DFT results

formula; case; method; remark; barrier for the whole wall to move one step (with oxygen crossing the cation plane) [mJ/m²]
180° domain wall on (110) in polar orthorhombic (Pca21) Hf0.5Zr0.5O2; with the tetragonal pattern kept and the polar layers in register, cations ordered in planes that alternate along c; r2SCAN+rVV10; "not checked against measurements; the cell's two walls differ"; 610.1